compound, symmetry, case, theory, result
monoclinic AgCu3O2, P2, constrained to the InCu3O2 lattice, PBEsol+D3, calculated smallest direct gap 0.227 eV
tetragonal MoTi4C5, I4/m, -, PET-OMAD-S (machine-learned potential), bulk modulus 271 GPa